Calculations on Ga3NPAs (P3m1, no. 156) with DFT-PBEsol yield a cell parameter a of 3.688 Å, a c of 9.120 Å, a crystal density of 5.088 g/cm³ and an avg. NN distance rNN of 2.170 Å.